Calculated properties

Compound; Space group; Case; Theory; Remark; Result; measured
GaI2; C2/m, no. 12; -; rVV10; -; "unit-cell parameter a 10.50 angstrom; b lattice parameter 8.566 angstrom; c-axis lattice parameter 5.487 angstrom"; -
ZnTiNb2O8; P2, no. 3; point defect V_O (q = 0) (site 2 of 4), calculated in a cell of 24 atoms; r²SCAN; -; "total magnetization of the cell 2 μ_B; largest local magnetic moment (spin contribution) 0.566 μ_B"; -
TiVFeCo; F-43m; -; r²SCAN; doubtful; "density of states within about 0.4 eV of the Fermi energy 0.784 states/eV per atom; degree of spin polarisation around EF 52.88 %; largest local magnetic moment (spin contribution) 1.622 μ_B"; -
skutterudite SrPt4Ge12; -; point defect Au_Pt, 12.5% Au doping; PBEsol; -; density of states within about 0.4 eV of the Fermi energy 0.466 states/eV per atom; -
Hf2Mo3Si4(010) surface; P21/c, no. 14; d_slab = 6.7 Å; rev-vdW-DF2; doubtful: it includes the strain energy of another functional's geometry; surface energy σ 2.56 J m⁻²; -
Mg3Hf2; R-3m, no. 166; -; HSE06; -; density of states within about 0.2 eV of the Fermi energy 0.372 states/eV per atom; -
TlMnAsI6; P312; -; PBEsol+DMFT; -; "maximum PM-phase persistent d-shell moment 4.841 μ_B; largest unscreened (instantaneous) d-shell local moment 4.857 μ_B"; -
CaPtAs(110) surface; Pmc21, no. 26; d_slab = 7.8 Å; vdW-DF2; -; E_vac − E_VBM 3.54 eV; -
cubic BAs; -; point defect Pt_B, 1/27 substitution; r²SCAN; doubtful; substitution energy 2.44 eV; -
Mg2GeO4; Fd-3m; Pb substituting for Ge, 1 in 8; HSE06; -; "calculated largest spacing between adjacent energy levels near the Fermi level 4.133 eV; calculated E_LUMO − E_HOMO 4.133 eV"; Mg2GeO4 (spinel, Fd-3m): optical gap = 5.1 eV (film, spectroscopic ellipsometry)
Pt2Se3Te; Pm, no. 6; sheet, thickness 1 layer; HSE12s; -; calculated lowest direct band-gap energy E_dir 1.521 eV; -
Sn3Si8C3; Cm, no. 8; point defect V_Si (q = 0) (site 3 of 8), calculated in a cell of 42 atoms; r²SCAN; -; density of states within about 0.4 eV of the Fermi energy 0.222 states/eV per atom; -